{"compound": "Ru3Cu2O8(100)", "space_group": "C2/m", "system": "Cu-terminated, with 3 O beneath", "method": "DFT-r2SCAN", "tensile surface stress averaged over directions [N/m]": -1.3}